Calculated properties

[DFT-PBE] HfTiAs2Br2, sheet, +4% biaxial strain in its plane (remark: doubtful): CBM depth below vacuum = 4.01 eV
[DFT (LDA)] Sb2SeTe2, two-dimensional crystal, isotropic in-plane strain of +1.6% (remark: doubtful): CBM depth below vacuum = 4.55 eV
[DFT-PBEsol] HfZrSe4, sheet: CBM depth below vacuum = 5.16 eV
[DFT-PBE] MoSe3TeW, two-dimensional crystal, -0.75% in-plane uniaxial strain perpendicular to the shortest lattice vector (remark: doubtful): CBM depth below vacuum = 3.97 eV
[RPBE] Pb2SSe, two-dimensional crystal (remark: doubtful): CBM depth below vacuum = 2.71 eV
[PBE+D3(BJ)] BN, sheet: CBM depth below vacuum = 1.21 eV
[DFT (LDA)] O2PbSn, two-dimensional crystal, in-plane uniaxial ε = +2%, ⊥ shortest lattice translation, other dimensions kept constant (remark: doubtful: the k-points may have missed a band edge, or a crossing of bands): CBM depth below vacuum = 2.52 eV
[HSE06@PBE] S3SeZr2, two-dimensional crystal: CBM depth below vacuum = 4.78 eV
[DFT (LDA)] I2Mg, two-dimensional crystal: CBM depth below vacuum = 2.97 eV
[revPBE] ZrNCl, sheet: CBM depth below vacuum = 4.73 eV
[DFT-HSE06] GeO2, sheet: CBM depth below vacuum = 4.97 eV
[DFT-HSE06] GeSb2Te4, two-dimensional crystal: CBM depth below vacuum = 4.13 eV